{"compound": "reaction Ru(Me-amd)2(CO)2* + O* → Ru(CH3NC(CH3)NCH2)(Me-amd)(CO)2* + OH* on Ru(10-15) precovered with 5.9 O per nm²", "system": "1.69 nm² cell, Me-amd: N,N'-dimethylacetamidinate", "method": "optB88-vdW//rev-vdW-DF2", "remark": "the same calculation in rev-vdW-DF2 missed its lab check on clean surfaces' barriers; the layer rearranges into a higher form than its reference, and a lower one may exist; the search may have missed a lower arrangement of the layer", "transition-state energy relative to the separately adsorbed reactants [eV]": 1.75}
{"compound": "CHCHCCH(O)CH₂CH₂CC + O → CHCHCCH(O)CH₂CHCC + OH reaction with all species adsorbed on Rh(100)", "method": "r2SCAN+rVV10//rev-vdW-DF2", "remark": "the same calculation in rev-vdW-DF2 missed its lab check", "transition-state energy relative to the separately adsorbed reactants [eV]": 1.31}
{"compound": "reaction Ir(EtCp)(chd)* + O* → Ir(cyclo[CH2CHCHCHCHCH])(EtCp)* + OH* on Ir(100)", "system": "chd: 1,3-cyclohexadiene", "method": "optB88-vdW//rev-vdW-DF2", "remark": "the same calculation in rev-vdW-DF2 missed its lab check; an adsorbed state has a lower form, perhaps behind a barrier; a lower path, on which other bonds change too, may exist", "transition-state energy relative to the separately adsorbed reactants [eV]": 1.27}